PBEsol predicts that Ti on the Zr site (site 3 of 3) in ordered Hf0.375Zr0.625N in R-3m, rhombohedral (on 1 of 10 sublattice sites) has a mean density of states in a window of roughly ±0.4 eV centred on EF of 0.317 states/eV per atom. r2SCAN gives Mn substituting for Co in Fe3Co4Al in P4/mmm (1 in 16) a mean density of states in a window of roughly ±0.4 eV centred on EF of 0.317 states/eV per atom, a spin polarisation of the electronic states near the Fermi level of 2.17 %, a total spin magnetic moment of the cell of 59.39 Bohr magnetons and a highest spin moment of any atom of 2.978 Bohr magnetons. vdW-DF-cx gives a neutral Si-site vacancy (next to 1 Ni, 3 Si and 3 Ti) in Ni2Si6Ti in P-3m1, trigonal (36-atom supercell) a mean density of states in a window of roughly ±0.4 eV centred on EF of 0.341 states/eV per atom. r²SCAN+SOC gives La on the Sr site in BPd6SiSr2 in R-3m, rhombohedral (on 1 of 8 sublattice sites) a mean density of states in a window of roughly ±0.4 eV centred on EF of 0.397 states/eV per atom. vdW-DF-cx gives Ge2Si5C in P3m1 a mean density of states in a window of roughly ±0.4 eV centred on EF of 0.092 states/eV per atom. PBEsol predicts that La2Sb2Y in P4/mbm, tetragonal has a mean density of states in a window of roughly ±0.4 eV centred on EF of 0.911 states/eV per atom. PBEsol predicts that Fe2Pt4Ni3 in C2/m has a mean density of states in a window of roughly ±0.4 eV centred on EF of 1.069 states/eV per atom, a spin polarisation of the electronic states near the Fermi level of -31.84 % and a highest spin moment of any atom of 3.018 Bohr magnetons. TASK predicts that a two-dimensional structure of ordered GeS1.5Te0.5 has a mean density of states in a window of roughly ±0.4 eV centred on EF of 0.174 states/eV per atom. rVV10 gives S4SnW in P1, triclinic a mean density of states in a window of roughly ±0.4 eV centred on EF of 0.422 states/eV per atom, a Voigt–Reuss–Hill shear modulus of 17.33 GPa, an isotropic Young's modulus in the Voigt–Reuss–Hill (VRH) scheme of 44.43 GPa and a VRH Poisson's ratio of 0.282. HISS gives Cu3Ga4PdY2 in C222, orthorhombic a mean density of states in a window of roughly ±0.4 eV centred on EF of 0.386 states/eV per atom. r²SCAN+rVV10 gives ScFe3 in R-3m a mean density of states in a window of roughly ±0.4 eV centred on EF of 0.733 states/eV per atom, a spin polarisation of the electronic states near the Fermi level of -48.74 % and a highest spin moment of any atom of 2.614 Bohr magnetons. rev-vdW-DF2 predicts that a neutral In-site vacancy in BaIn2Y in P4/mmm, tetragonal (32-atom supercell) has a mean density of states in a window of roughly ±0.4 eV centred on EF of 0.718 states/eV per atom. LDA predicts that Al4Pt11Sn in P4/mmm, tetragonal (middle dopant pair) has a mean density of states in a window of roughly ±0.4 eV centred on EF of 0.249 states/eV per atom. r2SCAN predicts that O4Sc2Y in Cmcm, orthorhombic has a mean density of states in a window of roughly ±0.4 eV centred on EF of 0.222 states/eV per atom. HSE06 predicts that Ga7AlN5As3 in P1 has a mean density of states in a window of roughly ±0.4 eV centred on EF of 0.055 states/eV per atom. r2SCAN predicts that Sc2TiZnN in P2/m has a mean density of states in a window of roughly ±0.4 eV centred on EF of 0.500 states/eV per atom. r2SCAN gives Al substituting for Si (9-fold site) in LaPd6Si4 in P-6m2 (1 in 12) a mean density of states in a window of roughly ±0.4 eV centred on EF of 0.406 states/eV per atom. HSE06 gives W on the Nb site in ordered Ta0.5Nb0.5Mo3 in P4/mmm, tetragonal (on 1 of 4 sublattice sites) a mean density of states in a window of roughly ±0.4 eV centred on EF of 0.390 states/eV per atom. r²SCAN+D3(BJ)-ATM+SOC gives Pd on the Si site in titanium disilicide in P3212, trigonal (on 1 of 18 sublattice sites) a mean density of states in a window of roughly ±0.4 eV centred on EF of 0.472 states/eV per atom. MS1 gives AuCu2GaS4 in I-42m, tetragonal a mean density of states in a window of roughly ±0.4 eV centred on EF of 0.576 states/eV per atom. r²SCAN+SOC gives In substituting for Sb (4-fold site) in LaCuPdSb2 in Cmme (1 in 12) a mean density of states in a window of roughly ±0.4 eV centred on EF of 0.399 states/eV per atom. PBEsol predicts that Au on the Co site in CoFe7 in Fmmm, orthorhombic (on 1 of 4 sublattice sites) (remark: doubtful) has a mean density of states in a window of roughly ±0.4 eV centred on EF of 1.435 states/eV per atom, a spin polarisation of the electronic states near the Fermi level of 3.81 %, a total spin magnetic moment of the cell of 15.51 Bohr magnetons and a highest spin moment of any atom of 1.618 Bohr magnetons. TPSS gives Cu2Ge4NbV in P4mm, tetragonal a mean density of states in a window of roughly ±0.4 eV centred on EF of 0.299 states/eV per atom. r2SCAN gives Ag on the Ru site in MoPt3Ru3Ta in P-6m2, hexagonal (on 1 of 9 sublattice sites) a mean density of states in a window of roughly ±0.4 eV centred on EF of 0.596 states/eV per atom.